## orthorhombic BeZn4SeTe4 (Imm2)
DFT-PBEsol results
hole eff. mass (directional harmonic avg.): 0.236 m₀
shear modulus (VRH average): 27.34 GPa
VRH Young's modulus: 70.33 GPa
ν_VRH: 0.286
longitudinal sound velocity v_l (polycrystalline): 4.042 km s⁻¹

## rhombohedral HgBeZn2S4 (R3m)
DFT-PBEsol results
hole eff. mass (directional harmonic avg.): 0.453 m₀
shear modulus (VRH average): 29.95 GPa
VRH Young's modulus: 79.26 GPa
elastic constant C11: 111.6 GPa
elastic constant C12: 49.29 GPa